Crystal	System	Functional	Remark	Result
hydroxylated monoclinic HfO2(001), with 7.6 bridging OH per nm²	F atom (bonded to Si; F-Si 1.59 Å; one of 2 alike) of intact adsorbed SiF4, coverage 0.95 per nm²	PBEsol ΔSCF on r2SCAN+rVV10 geometries	not checked against measurements	core-level F 1s binding-energy shift (relative to F bonded to Si in gaseous SiF4) -3.32 eV
clean (0001) surface of hexagonal La2O3	F atom (bonded to 3 La of the surface) of reacted HF (split into F (on La) and H (on O)), coverage 0.83 per nm²	r2SCAN ΔSCF on r2SCAN+rVV10 geometries	not checked against measurements; other products may be lower; a little less sure, as it converged slowly	core-level F 1s binding-energy shift (relative to F bonded to H in gaseous HF) -6.31 eV; final-state (screening) part of the F 1s shift (relative to F bonded to H in gaseous HF) -3.83 eV